Computed values

Formula & Case & Method & Remark & ΔE$_{B}$(In 3d) with respect to the pristine-film In average [eV] \\
\hline
amorphous InGaZnO$_{4}$ cooled from the melt at 3 K/ps & In atom (with a share of the trapped electrons; neighbours O at 2.15, 2.21, 2.22, 2.28 and 2.59 Å; nearest metal In at 2.96 Å; 1.9 Å from the defect) at an O vacancy (charge 0; the missing O was bonded to 2 In and 1 Zn; nearest metals In at 1.8 Å, In at 1.9 Å, Zn at 2.0 Å, Ga at 3.0 Å and Zn at 3.4 Å) & LAK ΔSCF on r2SCAN geometries & not checked against measurements; a learned potential made the glass & -0.08 \\